Calculated properties

At the PET-OMat-S (machine-learned potential) level, NbWMo [Fmm2, No. 42] (biaxially strained by +1.2% in the (001) plane) shows a strain energy Es of 4.894 meV atom⁻¹ and an average in-plane normal stress (+ tensile, − compressive) of 3.821 GPa.